Simulation summary

Fe at the Ga position in beta-Ga2O3 (C2/m, No. 12) (charge -1, spin 2, on the Ga site with 6 O at a mean 2.00 Å, about Cs symmetry) was studied in DD-PBE0 on HSE06 geometries, where its N↑ − N↓ summed over all Fe atoms equals 3.71 electrons, its N↑ − N↓ summed over all Ga atoms equals 0.02 electrons and its N↑ − N↓ summed over all O atoms equals 0.28 electrons.